Simulation summary

| Crystal | Symmetry | System | Method | Remark | Result |
|---|---|---|---|---|---|
| Ta(110) (clean surface) | - | surface Ta atom (bonded to 10 Ta, and to O of the adsorbate; 0.1 Å above the adsorbate-free surface's top heavy atom; one of 2 alike) beside intact adsorbed EtOH, adsorbed at a surface density of 0.81 × 10¹⁴ per cm² | r2SCAN on r2SCAN+rVV10 geometries | at best metastable, as a reacted form is lower | Bader effective charge of tantalum in the ground state 0.07 e; atoms-in-molecules (AIM) charge on Ta with the core vacancy present and its charge counted -0.63 e |
| bare cubic TaN(100), distorted | - | surface Ta atom (bonded to 5 N, and to F of the adsorbate; 0.5 Å below the adsorbate-free surface's top heavy atom; one of 4 alike) beside reacted SF4 (split into S (on Ta) and 4 × F (on Ta)), coverage 0.65 per nm² | r2SCAN on r2SCAN+rVV10 geometries | the thin slab distorts; the surface is metastable, as it has a lower form; other products may be lower | Bader effective charge of tantalum in the ground state 2.21 e; atoms-in-molecules (AIM) charge on Ta with the core vacancy present and its charge counted 1.72 e; range (max − min) of Ta 4f7/2 shifts over like atoms in the initial-state approximation 0.31 eV |
| ordered Hf₀.₅Zr₀.₅O₂ | Pc, monoclinic | pair made of a vacant Hf site and Ta on the Hf site, polar orthorhombic phase, Hf and Zr in alternate (001) planes, charge -3, atom: Ta with 7 O at 1.97 to 2.19 Å, part of the defect | DFT-r2SCAN | - | ground-state partial charge on tantalum from Bader analysis 2.92 e |